Simulation summary

With DFT-PBE, we obtain for a (110) slab of ordered Hf0.5Zr0.5N (P4/mmm) (6.8 Å thick film) a work function of 2.3 eV.